First-principles data

[HSE06] B5N3PAs [Imm2]: formation energy = -0.32 eV atom⁻¹
[r²SCAN] Sc2PC [No. 166]: formation energy = -1.01 eV atom⁻¹